| compound | case | functional | remark | common logarithm of the forward reaction rate coefficient (per second, from the adsorbed state) at 250 °C |
|---|---|---|---|---|
| amorphous SiO₂ with 4.1 OH per 100 Å² of surface | reaction Ru(acac)2(CO)2 → Ru(acac)2(CO)* + CO (Ru(acac)2(CO)2 = bis(acetylacetonato)dicarbonylruthenium) at a full inhibitor layer of (dimethylamino)trimethylsilane (bound by SiMe3(NMe2) + H* → SiC3H9* + C2H7N; 2.8 per nm²), less one molecule per cell,, 1.45 nm² surface unit cell, gas-phase pressure of 10 Pa | transition-state theory on ωB97M-V//r2SCAN+rVV10 | not checked against measurements; an unconfirmed saddle; crowded by its periodic images; one patch of a glass that a learned potential made; the slab has a lower form; with estimated vibrations | -4.4 |
| amorphous Si₃N₄ film surface with NH₂ and NH site densities of 4.3 and 4.3 nm⁻², respectively | reaction N-H* + Hf(MeCp)2Me(OMe) → N-Hf(MeCp)2(OMe)* + CH4 (Hf(MeCp)2Me(OMe) = methoxo(methyl)bis(methylcyclopentadienyl)hafnium), 1.16 nm² surface unit cell, gas-phase pressure of 10 Pa | transition-state theory on rev-vdW-DF2//r2SCAN+rVV10 | this method missed its lab check on sticking probabilities; its edge-sharing tetrahedra may be unusually reactive; one patch of a glass that a learned potential made; the slab has a lower form; with estimated vibrations | 1.4 |